Computed values

Sc2Bi2Sb2Te9 (space group Cm), at 2 GPa
functional: r2SCAN+D3(BJ)
conduction-band effective mass: 0.87 m_0

CAuClSe (space group Cmcm), -0.5% equibiaxial strain in (010)
functional: LDA
conduction-band effective mass: 0.96 m_0

AgZnNbO₄ (space group I4̄), +1.5% biaxial (001) strain at constant perpendicular cell length
functional: r²SCAN
conduction-band effective mass: 0.63 m_0

Be₂Cl₃I (space group Cm)
functional: r2SCAN+D3(BJ)
conduction-band effective mass: 0.66 m_0

WO3 (space group P4/nmm), +2.25% shear strain between [100] and [001]
functional: r²SCAN
remark: doubtful
conduction-band effective mass: 0.27 m_0
experiment: unstrained WO3 (P21/c): electron mass = 0.9 m_e (298 K, approximate value)

Co₈P₈Te₅Se₃ (space group P1), -2% equibiaxial strain in (001)
functional: HSE06
conduction-band effective mass: 1.08 m_0

CdPb4S4Se (space group R3m), +2.25% uniaxial strain along [11-20]
functional: PBEsol
conduction-band effective mass: 0.14 m_0

In₂GaAl₂N₅ (space group I4̄m2)
functional: mBEEF
conduction-band effective mass: 0.19 m_0

SeO₂ (selenium dioxide) (space group P2₁2₁2₁), [100], [001] shear strain component = +2.4%
functional: SCAN
conduction-band effective mass: 1.29 m_0

Rb₂PdSSe (space group C2/m), C2/m ordering, 50% unlike pairs
functional: PBEsol
remark: doubtful
conduction-band effective mass: 0.67 m_0

C13H11Br2N2Sb (space group Cm), +2% biaxial strain in the (001) plane, other dimensions held
functional: PBEsol
remark: doubtful
conduction-band effective mass: 3.67 m_0

CaSnC₂O₆ (space group R3̄), +1.5% equibiaxial strain in (0001)
functional: SCAN
remark: doubtful
conduction-band effective mass: 1.23 m_0

Na₂TlAsO₄ (space group I4̄2m)
functional: LAK
conduction-band effective mass: 0.70 m_0

C₈H₆Se₂ (space group P2₁/c)
functional: optB88-vdW
remark: doubtful: the result may have an error that comes from the set-up or the analysis
conduction-band effective mass: 6.57 m_0

SrMoS₄ (space group I4₁/amd)
functional: optB88-vdW
conduction-band effective mass: 0.51 m_0

Al₆N₅As (space group R3), -1% equibiaxial strain in (0001)
functional: r²SCAN
conduction-band effective mass: 0.27 m_0

AlPO4 (space group P6422), -2% biaxial strain in the (0001) plane
functional: r²SCAN
conduction-band effective mass: 0.54 m_0

Sr₂CdO₃ (space group I4/mmm)
functional: r²SCAN
conduction-band effective mass: 0.34 m_0

KLiCdO2 (space group C2/m)
functional: LMBJ
conduction-band effective mass: 0.58 m_0

RbMg₃CdP₃ (space group Pmm2)
functional: HSE06
conduction-band effective mass: 0.37 m_0

Sn₄TiSSe₉ (space group P3m1)
functional: r2SCAN+rVV10
remark: doubtful
conduction-band effective mass: 0.43 m_0

AsFCl2 (space group Cm)
functional: r2SCAN+D3(BJ)
remark: doubtful: it relaxed to a cell whose proportions differ from the given one's by over 8%
conduction-band effective mass: 1.11 m_0

TiSi3O8 (space group P2/m), +0.5% biaxial strain in the (001) plane
functional: PBEsol
remark: doubtful
conduction-band effective mass: 1.09 m_0

Ba₂SrCaS₄ (space group P2/m)
functional: SCAN+rVV10
remark: doubtful
conduction-band effective mass: 0.44 m_0

Ba₃CdO₄ (space group Amm2)
functional: WC
remark: doubtful: the gap is so narrow that the bands may be inverted
conduction-band effective mass: 0.24 m_0

NaLiB₂C₂ (space group P6̄m2), +3% axial strain along [0001] at fixed cross-section
functional: MS2
conduction-band effective mass: 1.11 m_0

Ga₃Se₂S (space group P3m1), +0.75% equibiaxial strain in (0001)
functional: MS2
remark: doubtful: the cell may not be fully relaxed
conduction-band effective mass: 0.21 m_0

OCl₂ (space group I4₁/amd), at 2 GPa
functional: GLLB-SC
conduction-band effective mass: 1.11 m_0

AuBGeS₄ (space group I4̄)
functional: MS0
remark: doubtful
conduction-band effective mass: 0.27 m_0

WSBr4 (space group P-1)
functional: LDA
conduction-band effective mass: 4.38 m_0

C₁₀H₆Cl₂N₂S₂ (space group P1̄), at 4 GPa
functional: PBEsol+D3(BJ)
conduction-band effective mass: 0.78 m_0

KAu₂P (space group I4̄2d)
functional: TPSS
remark: doubtful
conduction-band effective mass: 0.14 m_0